First-principles data

RPBE gives Si_Al substitution at the metastable configuration of the coincidence-site-lattice interface between Al-terminated θ-CuAl2(001) and Ta-terminated WC-type TaN(0001) (solute coverage 1 atom per 1.08 nm², 3:15 coincidence cell, 15° rotation, TaN strained 0.1% and -3.7%) (remark: not checked against measurements; an idealized interface, with no sites tried inside the TaN; the clean interface may be only metastable) an energy change on moving the solute from a substitutional site in bulk CuAl2 to the most stable segregation site of -0.34 eV. r²SCAN predicts that W substituting for Cu at the (211) twin boundary in θ-CuAl2 (replacing Cu at the most compressed boundary site, coverage of one solute atom per 0.74 nm²) (remark: not checked against measurements) has a solute binding energy relative to a substitutional site in bulk CuAl2, negative if bound of 0.02 eV.